We ran HSE06 ΔSCF on r2SCAN geometries on a magnesium-on-gallium substitution in GaP (charge -1, atom: Ga with 4 P at 2.32 to 2.37 Å, 3.9 Å from the defect) (remark: such values missed their lab check, which had only other elements; one k-point can split like atoms by about 0.3 eV) and found that its Ga 2p binding energy shift with respect to the pristine bulk is -0.34 eV.
We ran LAK ΔSCF on r2SCAN geometries on a Ga atom (with a share of the trapped electrons; neighbours O at 1.89, 1.91 and 2.01 Å; nearest metal Ga at 2.60 Å; 1.58 Å from the defect) at an O vacancy with one H 2.1 Å away (charge -1; as H on metal; the missing O was bonded to 1 In and 2 Ga; the metals nearest to the vacant site are Ga at 1.6 Å, Ga at 1.6 Å, In at 2.3 Å, Ga at 3.5 Å and Ga at 3.8 Å) in non-crystalline In–Ga–Zn oxide with [In]:[Ga]:[Zn] = 2:3:1 (remark: not checked against measurements; a learned potential made the glass; metals trap two of the electrons, and in HSE06 such forms are almost never as stable as charge +1; without the cell's charged background, about 0.2 eV higher per unit of positive charge) and found that its gallium 2p core-level binding energy minus its mean value in the film without defects is 0.02 eV.
When a Ga atom (neighbours O at 1.82, 1.87 and 1.92 Å; H at 1.54 Å; nearest metal Zn at 2.96 Å; 1.54 Å from the defect) at an O vacancy holding one H (charge -1; as H on metal; the missing O was bonded to 2 Ga and 1 Zn; nearest metals Zn at 1.7 Å, Ga at 1.7 Å, Ga at 2.1 Å, Zn at 3.4 Å and Ga at 3.5 Å) in a-Ga-Zn-O (cation ratio Ga:Zn = 1:1) is calculated with LAK ΔSCF on r2SCAN geometries (remark: not checked against measurements; a learned potential made the glass; metals trap two of the electrons; without the cell's charged background, about 0.2 eV higher per unit of positive charge), the gallium 2p core-level binding energy minus its mean value in the film without defects is -0.38 eV.